Calculated properties

## Y3ScTe8 [C2]
optPBE-vdW results
remark: doubtful: it includes the strain energy of another functional's geometry
energy of mixing from ScTe2 and YTe2 in the Immm structure: 7.266 meV/atom